Calculated properties

Compound; Symmetry; System; Method; Result
Mn2Ni8Ga3Al2Si; R-3m; (0001) face; r2SCAN meta-GGA; γ_surf 1.81 J m⁻²
Zr3TiPt2N; Fd-3m; -; r2SCAN meta-GGA; volume 16.5 Å3/atom
epsilon1-Cu3Ge; Pmmn; start: r²SCAN; G₀W₀@r²SCAN; "τe at 2 eV (G₀W₀) 18.5 fs; G0W0 electron inelastic mean free path at 2 eV 15.1 nm; G0W0 quasiparticle lifetime of holes 2 eV below the Fermi level 19.7 fs; hole λ_inel (2 eV, G₀W₀) 6.0 nm; G0W0 electron inelastic mean free path at 5 eV 3.5 nm"
ScNb4C4N; P4/nmm; -; r2SCAN meta-GGA; "shear modulus G 207 GPa; E-modulus 502 GPa"
Ba2HfTaO6; Fm-3m; -; r2SCAN meta-GGA; "shear modulus G 98 GPa; E-modulus 249 GPa"
GaAl4P5; Cmc21; -; HSE06 hybrid DFT; volume 20.5 Å3/atom
VTeCl3OF4; Cm; -; r²SCAN+rVV10; "shear modulus G 10 GPa; E-modulus 26 GPa"
Ba2HfS4; I4/mmm; -; r²SCAN+rVV10; bulk modulus B0 64 GPa